{"compound": "(001)-oriented Nb₂VAu₂ surface", "space_group": "No. 139", "system": "22.8 Å thin film", "method": "HSE06", "density of electronic states g(E) within roughly 0.2 eV on either side of the Fermi level [states/eV per atom]": 0.617}
{"compound": "(100)-oriented Mo₅Ag surface", "space_group": "No. 10", "system": "5.3 Å thin film", "method": "r2SCAN", "density of electronic states g(E) within roughly 0.2 eV on either side of the Fermi level [states/eV per atom]": 0.766}